MACE-MPA-0 (machine-learned potential) run on CoCuAl2 in P4/mmm, tetragonal, (110) surface plane, slab thickness = 8.2 Å finished: E_surf = 1.48 J m⁻²
MEAM (force field) run on rock-salt TiN in Fm-3m, (001) surface, 19.1 Å film finished: E_surf = 1.30 J m⁻²
WC run on PdSi in P213, cubic, (001) surface plane, slab thickness = 9.8 Å (remark: doubtful: it includes the strain energy of another functional's geometry) finished: E_surf = 0.94 J m⁻²
DFT (PBE) run on Co2HfSi2 in I4/mmm, (100) surface, 3.7 Å film (remark: doubtful: it includes the strain energy of another functional's geometry) finished: E_surf = 2.31 J m⁻²